Computed values

At the r2SCAN with HSE06 band edges level, terbium incorporated on the magnesium sublattice (Tb_Mg) in magnesium chromium oxide (MgCrO4) [#63] (in equilibrium with the phases into which the crystal would decompose) (remark: further charges may be stable) shows a formation energy ΔE_f with the Fermi level at the center of the bandgap of 0.17 eV.

According to r2SCAN with HSE06 band edges, germanium incorporated on the antimony sublattice (Ge_Sb) in AgSbF6 [#206] (in the growth that favours it most) (remark: further charges may be stable) has a formation energy ΔE_f with the Fermi level at the center of the bandgap of -0.35 eV.

At the r2SCAN with HSE06 band edges level, fluorine incorporated on the oxygen sublattice (F_O) in niobium oxide (Nb2O5) [#1] (site 1a at 0.86 0.31 0.41, in the growth that favours it most) (remark: further charges may be stable) shows a formation energy ΔE_f with the Fermi level at the center of the bandgap of -0.90 eV.

At the r2SCAN with HSE06 band edges level, antisite tin on the barium sublattice (Sn_Ba) in barium tin oxide (BaSn2O3) [#15] (in the growth that favours it most) (remark: further charges may be stable) shows a formation energy ΔE_f with the Fermi level at the center of the bandgap of 0.84 eV.